PET-OMat-S (machine-learned potential) run on Ga6N5P (space group P3m1, #156) finished: G_Hill = 81.92 GPa, E_VRH = 204.4 GPa, C11 = 240.9 GPa, C12 = 81.34 GPa, C13 = 69.19 GPa, C33 = 297.3 GPa
HSE06@PBE run on rhombohedral AgBiSe2 (space group R-3m), +1.5% uniaxial strain along [0001] finished: calculated direct band gap = 1.347 eV
DFT-PBEsol run on TiVFe2 (space group P4/mmm, #123), [001] axis strained uniaxially by +3.6% finished: a-axis length = 2.832 Å, length of lattice vector c = 5.998 Å, crystal density = 7.268 g/cm³, average nearest-neighbor distance = 2.478 Å, minimum first-shell distance around Ti = 2.550 Å, maximum distance from Ti to its first-shell neighbors = 2.550 Å
PBE+U run on Eu2WB2 (space group P4_2/mnm, #136) finished: a-axis length = 6.099 Å, length of lattice vector c = 11.23 Å
PBE+D3(BJ) run on AgLiS (space group Cmcm, #63), biaxial ε_∥ = +2%, (010) plane finished: strain energy = 1.754 meV/atom, average in-plane normal stress (+ tensile, − compressive) = 0.822 GPa
PET-MAD-S 1.6 (machine-learned potential) run on ordered RuGe0.75Si0.25 (space group R3, #146) finished: mean atomic volume = 14.1 Å^3/atom
DFT-PBE run on ordered ZnSe0.75S0.25 (space group Pm-3m, #221) finished: electronic density of states near the Fermi level (within about 0.2 eV) = 0.250 states/eV per atom
DFT-PBE run on PbSi2C3 (space group P3m1, #156) finished: mean atomic volume = 13.0 Å^3/atom
DFT-PBE run on 14H-SiC, biaxial ε_∥ = -1.5%, (10-10) plane (remark: doubtful) finished: strain energy = 8.167 meV/atom
MACE-MPA-0 (machine-learned potential) run on ordered Pd2Ge0.5Si0.5 (space group P-6, #174), biaxially strained by -2.25% in the (0001) plane, cell otherwise fixed finished: strain energy = 18.39 meV/atom, average in-plane normal stress (+ tensile, − compressive) = -9.247 GPa
MACE-MPA-0 (machine-learned potential) run on Ba3CaN2O (space group P4/mmm, #123) finished: G_Hill = 22.31 GPa, E_VRH = 58.05 GPa, C11 = 73.80 GPa, C12 = 24.53 GPa, C13 = 37.80 GPa, C33 = 101.5 GPa
DFT-PBE run on ZrMoP (space group P-62m, #189), biaxial ε_∥ = +1.6%, (0001) plane (remark: doubtful: it includes the strain energy of another functional's geometry) finished: strain energy = -2.895 meV/atom
PET-OMat-S (machine-learned potential) run on LiZrNbAg (space group Pmm2), +1% biaxial strain in the (100) plane finished: strain energy = 1.695 meV/atom, average in-plane normal stress (+ tensile, − compressive) = 1.486 GPa
PBE+D3(BJ) run on ordered SnS1.25Se0.75 (space group Cm, #8) (remark: doubtful) finished: electron band mass = 0.33 mₑ
DFT-PBE run on Ga3P2As (space group Cm, #8), Cm ordering finished: heat of formation = -0.39 eV/atom
DFT-PBE run on In2GaAlN4 (space group P3m1, #156), biaxially strained by +1% in the (0001) plane, cell otherwise fixed finished: m_h* (harmonic average over directions) = 0.281 mₑ
optB88-vdW run on NiMoSi (space group P-62m, #189), at a pressure of 3 GPa finished: electronic density of states near the Fermi level (within about 0.2 eV) = 0.912 states/eV per atom
DFT-PBE run on CrMoN2 (space group Pmm2, #25), biaxial ε_∥ = +1%, (001) plane finished: mean atomic volume = 9.3 Å^3/atom
DFT-PBE run on t-HfO2 finished: C11 = 355.6 GPa, C12 = 229.7 GPa, C13 = 51.07 GPa, C33 = 260.3 GPa, C44 = -2.86 GPa
PBE+U run on MgV2F8 (space group I4/mmm, #139) finished: heat of formation = -3.25 eV/atom
DFT-PBEsol run on BiPN2F2, two-dimensional structure finished: average nearest-neighbor distance = 1.682 Å, thickness between the outermost atoms = 4.515 Å, average nearest-neighbor distance at the 4-coordinate P site = 1.589 Å
rev-vdW-DF2 run on TiMoSe4 (space group P-6m2, #187), using the WMoSe4 cell parameters finished: electronic density of states near the Fermi level (within about 0.2 eV) = 0.240 states/eV per atom
PET-OMAD-S (machine-learned potential) run on Ca2TiSnO6 (space group Pmm2, #25), at a pressure of 16 GPa finished: mean atomic volume = 11.3 Å^3/atom
PET-OMat-S (machine-learned potential) run on TaCr4C5 (space group R-3m, #166) finished: bulk elastic modulus = 227 GPa